- MgO, Ti-B pair (Ti_Mg–B_Mg), charge 0, spin 3/2, about C1 symmetry, nucleus: Ti with 6 O at 2.08 to 2.26 Å, part of the defect and with the most spin: DD-PBE0 on HSE06 geometries (remark: transition-metal guests' couplings missed their lab check; a state with opposed spins is lower; the ground state is unsure; much of the isotropic part may be the PAW potential's error; the orbital term is left out, and may be large) isotropic HFCC of titanium-47 27.9 MHz
- hydroxylated alpha-phase Al2O3 (0001) with 15.3 × 10¹⁴ bridging OH groups per cm², C atom (bonded to H, 2 C and Mg; one of 3 alike) of intact adsorbed MgCp2, 0.73 nm⁻² coverage: PBEsol ΔSCF on r²SCAN+rVV10 geometries (remark: its lab check passed, but had no case like this; partly dissociated, with a bond stretched by over 18%) binding energy Eb of the carbon 1s level with respect to the vacuum level of the surface without adsorbates (calibrated to one measured line) 286.94 eV
- aqueous conversion of [Ti(C2H8O7P2)(OH)2(H2O)2]²⁺ (octahedral, singlet, ligand bound by 2 phosphoryl O, protonated at alcohol O and phosphoryl O ×4) to [Ti(C2H7O7P2)(OH)(H2O)3]²⁺ (octahedral, singlet, ligand bound by 2 phosphoryl O, protonated at alcohol O and phosphoryl O ×3), balanced by liquid water; ligand, in any protonation state: 1-hydroxyethane-1,1-diphosphonate: PBE0-D3(BJ)/SMD//B3LYP-D4 with no outer waters (remark: not checked against measurements) standard Gibbs free energy change at 25 °C -11.4 kJ/mol
- amorphous La2Si2O7, one Ne atom, at one cell's bottleneck, centred 1.87 Å from the nearest atom of the undisturbed glass, closest contact Ne to O 2.37 Å: r²SCAN+rVV10 (remark: not checked against measurements; a learned potential made the glass; bonds of the glass change; the gas only turns or shifts at the saddle; the top is approximate, as no saddle converged) permeation energy barrier ΔE_perm (top of the easiest pathway through the glass, with the free gas as zero) 1.37 eV, ΔZPE (permeation barrier) 0.03 eV
- thermal ALD of Ru on Ru(0001) from Ru(tmm)(CO)3, then chd, doses: 10 Pa for 2 s then 100 Pa for 10 s, with 5 s purges, chd: 1,3-cyclohexadiene, tmm: trimethylenemethane: a mean-field microkinetic model on r²SCAN+rVV10//rev-vdW-DF2 (worse than guessing on published processes) (remark: this model missed its lab check; the model has no sink for the precursor's carbon, so any that stays limits growth; no growth of Ru, with solid C favoured; that may be false, as this functional puts deposition too far uphill) net areal density of Ru atoms added per cycle at 300 °C 0.0075 atoms/nm²
- NbSi2 in P6_222, isolated 0.78 nm thick (10-11) slab, atomic layers: 20, termination: Si on both faces, as-cut spacing to next Si layer: 0.67 Å, temperature: 300 K, transport direction: [1-210]: RPBE on rescaled r²SCAN geometries (remark: not checked against measurements; partly reconstructed from the ideal cut) conductance per unit width in the ballistic limit (Fermi energy shifted by -0.2 eV) 2.10 G₀/nm, conductance per unit width in the ballistic limit (Fermi energy shifted by -0.1 eV) 1.49 G₀/nm, conductance per unit width in the ballistic limit (Fermi energy shifted by +0.1 eV) 1.64 G₀/nm, conductance per unit width in the ballistic limit (Fermi energy shifted by +0.2 eV) 1.28 G₀/nm
- Au in Fm-3m, Fe diffusion via vacancies, replacing gold, with a gold-site vacancy as its partner: DFT (r2SCAN) (remark: this method missed its lab check on differences between solutes) activation energy for diffusion including vacancy formation, thermal equilibrium vacancies 1.06 eV, activation energy of diffusion at a fixed vacancy concentration 0.63 eV
- the aqueous cleavage of the Si-O bond of Si(OH)3-OSi(OH)2F (a cluster model of SiO2) by H3PO4, 3 further explicit waters, etchant at 1 mol/L, associative path: ωB97M-V/SMD//B3LYP-D4 (remark: this method missed its lab check; the change with temperature is unreliable) ΔG‡ at 80 °C (maximum rise in G from the reactants or any prior minimum) 85.4 kJ/mol, log10 k (Eyring, per bond, k in s⁻¹, 80 °C, 1 M etchant) 0.2, ΔG‡ at 160 °C (maximum rise in G from the reactants or any prior minimum) 105.1 kJ/mol, log10 k (Eyring, per bond, k in s⁻¹, 160 °C, 1 M etchant) 0.3
- Rh atom inserted into amorphous Ta2N, largest-void insertion with ionic relaxation, mean of the per-site values: DFT (r2SCAN) (remark: this method missed its lab check; a learned potential made the glass; other atoms move most in some hops; an estimate, as the glass settled further at some sites; single hops understate the barrier to diffusion) E_sol at the saddle point of the easiest hop, referenced to bulk Rh 1.09 eV
- reaction Si2Cl6* → 2 SiCl3* on Si-terminated CoSi2(111) precovered with 0.7 iPr-dad per nm², 1.49 nm² cell, iPr-dad: 1,4-diisopropyl-1,4-diazabutadiene: harmonic transition-state theory on optB88-vdW//rev-vdW-DF2 (remark: the same calculation in rev-vdW-DF2 missed its lab check on clean surfaces' barriers; only an estimate, as no saddle converged; may be too fast, as any rise to the separated fragments isn't counted) log10 kf(200 °C) in s⁻¹ -0.2, log10 kf(300 °C) in s⁻¹ 2.0, log10 kf(400 °C) in s⁻¹ 3.5, log10 γ (reaction probability per gas-phase collision with the surface, no blocking by the layer, 300 °C) -7.3
- Si(OH)2-O Si-O bond of the ring Si(OH)2O(SiH2O)2 (a strained SiO2 cluster model) cleaved by HF with HCl in water, microsolvated by 3 additional H2O, c(preassociated etchant) = 1 mol/L, associative path: B3LYP-D4/C-PCM (remark: this method missed its lab check) increase in Gibbs energy at 25 °C across the pair of points setting the barrier in ωB97M-V 60.8 kJ/mol
- Ge(100)-(2×1):H with one H per dimer atom, etch step (*Ge)2(*GeH)Ge• + NF3(g) → (*Ge)2(*GeH)GeF + NF2(g) (the dangling bond taking F from NF3), A_cell = 1.28 nm²: rev-vdW-DF2//r²SCAN+rVV10 (remark: not checked against measurements) reactant adsorption energy (negative if bound) -0.14 eV, net energy change from isolated reactants to isolated products -2.04 eV, reaction energy from separated reactants to adsorbed products -2.17 eV, E_des of the gaseous product 0.13 eV
- clean m-HfO2(-111), O atom (in C2F3O2; bonded to C, and to Hf of the surface; one of 2 alike) of reacted CF3COOH (split into C2F3O2 (on Hf) and H (on O)), 0.76 nm⁻² coverage: r²SCAN ΔSCF on r²SCAN+rVV10 geometries (remark: not checked against measurements; other products may be lower) O 1s binding energy shift relative to O bonded to C in gas-phase CF3COOH -1.75 eV, initial-state contribution to the O 1s core-level shift relative to O bonded to C in gas-phase CF3COOH 0.12 eV, final-state term of ΔBE(O 1s) vs. gas-phase CF3COOH (reference O bonded to C) -1.87 eV
- interstitial O near the interface of SiO2 on 4H-SiC(11-20), 1.4 Å into the 4H-SiC from interface 1, bonded to 2 Si at charge +2, bonded to 3 Si at charge -2: DFT (r2SCAN) (remark: one site in one model; one charge is only metastable; includes a wider rearrangement of the stack; its rebonding leaves an atom further out short of a bond; the defect moves or rebonds away from this site; the same calculation in HSE06 missed its lab check) ε(+2/+1) − E_VBM, 4H-SiC -0.33 eV
- gaseous H2Se, name: hydrogen selenide: binary-encounter-Bethe (BEB) theory on G0W0 levels//ωB97X-D3(BJ) (remark: this method missed its lab check) maximum total electron-impact ionization cross section 5.34 Å²
- reaction ZrCpCl2* + Al(CH3)2Cl2* → Zr(CH3)CpCl2* + Al(CH3)Cl2* on Al-terminated D023-ZrAl3(110): optB88-vdW//rev-vdW-DF2 (remark: the same calculation in rev-vdW-DF2 missed its lab check) activation energy relative to the separately adsorbed reactants 1.65 eV
- AsGa, S-N pair (S_As–N_As), charge 0, spin 1/2, about Cs symmetry, nucleus: As with 4 Ga at 2.44 to 2.55 Å, 2.55 Å from the atom with the most spin, mean of 2 alike: PBEsol on HSE06 geometries (remark: this charge is never the stable one; probably depends on the cell's size) ⁷⁵As nuclear quadrupole coupling constant 32.4 MHz, atomic spin population (Voronoi partitioning) 0.040 electrons
- •In≡P2O dangling bond with an added F, near the HfO2/InP(001) interface with In termination, in InP, 1.0 Å from the lower cation-terminated InP(001)/HfO2 interface (no. 2): HISS (remark: one site in one model; the carrier is trapped on other atoms nearby; the site was built around H, so may be tight; a lower structure may be missing; not checked against measurements) energy released on binding a free F atom, with the defect in charge state 0 both before and after 5.12 eV
- α-cristobalite SiO2(101) with a single-silanol density of 4.9 nm⁻², band of the antisymmetric Hf-Cl stretch of Cl bonded to Hf (one mode per cell) at the reacting site after the step Zn-O-H* + HfCl4 → Zn-O-HfCl3* + HCl (earlier: ZnMe2 binds at O-H and loses Me as CH4, then H2O replaces the grafted group's Me with OH, releasing CH4), 1.6 nm² per periodic cell: DFT (PBEsol) (remark: not checked against measurements; the product may have lower forms; less sure, as it couples to atoms that were held) per-cell infrared absorption intensity for light polarized normal to the surface 42 km/mol
- ordered Hf0.5Zr0.5O2 in Pc, Sc-N pair (Sc_Hf–N_O), polar orthorhombic phase, Hf and Zr in alternate (001) planes, charge +3, at a 3-fold site of O, C1 symmetry, local vibrational mode: the highest of 2: PBEsol at r²SCAN's lattice (remark: its lab check passed, but had no case like this) ω_harm 1105 cm⁻¹
- 3C-CSi in F-43m, Ni interstitial, defect charge +1, spin moment 1 μB, 1×10²⁰ defects per cm³, phonon-electron scattering not included: PBEsol (partly with r²SCAN force constants) + T-matrix and Boltzmann transport (remark: the same calculation in r2SCAN missed its lab check on dopants that give free carriers; the defect's scattering is probably a little low; leaves out scattering by the defect's spin or reorientation; may not be converged in the phonon mesh; sensitive to a small gap between the defect's levels) lattice thermal conductivity reduction at 300 K 61 %, extra thermal resistivity at T = 300 K 3.2 m K/kW
- bixbyite In2O3 in Ia-3, interstitial Cr (Cr_i) diffusion, path: the lowest for long-range travel, charge +3: hybrid DFT (HSE06) (remark: depends on the cell's size; a rival form or path lies close; the supercell may bias an open shell's anisotropy; not checked against measurements) dE_m/dε for in-plane biaxial strain, (001) plane (ε > 0 in tension, min. over orientations) -263 meV/%, strain derivative of the migration barrier for biaxial strain in the (001) plane (tensile positive), maximum over orientations 93 meV/%, minimum strain derivative of the migration barrier over orientations, uniaxial stress along [110] (tensile strain positive) -136 meV/%, maximum strain derivative of the migration barrier over orientations, uniaxial stress along [110] (tensile strain positive) 153 meV/%
- Si3N4 on polar-face GaN, Si atom (bonded to 4 N at 1.70 to 1.87 Å; 3.1 Å from the defect's centre; 2.3 Å into the amorphous Si3N4 from the interface at the Ga face (0001) of GaN) at an N dangling bond (backed by two Si) (charge +1; 3.6 Å into the amorphous Si3N4 from the interface at the Ga face (0001) of GaN) in a stack: HSE06 ΔSCF (remark: atoms' shifts narrowly missed their lab check; one small model of the interface; the frozen core made Si's shifts 12% too large in test molecules) Si 2p core-level shift with respect to the mean binding energy in the interior of a-Si3N4 without the defect 0.58 eV
- gas-phase oxygen transfer Pt(acac)2 + N2O → PtO(acac)2 + N2, acac: acetylacetonate: transition-state theory with Eckart tunneling on PBE0-D3(BJ)//ωB97X-D3(BJ) (remark: the same calculation in ωB97M-V missed its lab check on rates; a far lower saddle may exist) log10 k at 100 °C (high-pressure limit, k in cm³ molecule⁻¹ s⁻¹) -41.1, log10 k at 200 °C (high-pressure limit, k in cm³ molecule⁻¹ s⁻¹) -35.0, log10 k at 300 °C (high-pressure limit, k in cm³ molecule⁻¹ s⁻¹) -31.0, log10 k at 400 °C (high-pressure limit, k in cm³ molecule⁻¹ s⁻¹) -28.2